First-principles data

## Pt$_{2}$NiRu$_{3}$ [R3m, No. 160]
PET-OMat-S (machine-learned potential) results
frequency of the lowest Γ-point optical mode (negative values denote imaginary frequencies): 74.63 cm⁻¹

## CoIn2PbO6 [R3]
CHGNet 0.3.0 (machine-learned potential) results
frequency of the lowest Γ-point optical mode (negative values denote imaginary frequencies): 85.56 cm⁻¹

## MoPtAl [Cmmm]
HSE06 results
frequency of the lowest Γ-point optical mode (negative values denote imaginary frequencies): -68.74 cm⁻¹

## Rb$_{3}$AsS$_{4}$ [I-43m, No. 217]
r2SCAN+D3(BJ)-ATM results
frequency of the lowest Γ-point optical mode (negative values denote imaginary frequencies): 48.59 cm⁻¹
⟨ε$_{∞}$⟩: 3.460
orientationally averaged refractive index in the long-wavelength limit: 1.860
Δn (n$_{e}$ − n$_{o}$): 0.000

## C16H22Se8 [P-1]
rVV10 results
frequency of the lowest Γ-point optical mode (negative values denote imaginary frequencies): 29.88 cm⁻¹

## Y$_{3}$Co$_{3}$In [Cmcm, No. 63]
PBEsol results
frequency of the lowest Γ-point optical mode (negative values denote imaginary frequencies): 44.78 cm⁻¹

## NbRu$_{5}$Si$_{4}$ [P4/mmm, No. 123]
PBEsol results
frequency of the lowest Γ-point optical mode (negative values denote imaginary frequencies): 41.85 cm⁻¹

## Ca$_{2}$BiSbO$_{6}$ [R-3, No. 148]
MACE-MPA-0 (machine-learned potential) results
frequency of the lowest Γ-point optical mode (negative values denote imaginary frequencies): 114.0 cm⁻¹